Calculated properties

trigonal La3GeS2 (P-3m1); PBEsol; D(E) averaged from about 0.4 eV below to about 0.4 eV above E_F: 0.569 states/eV per atom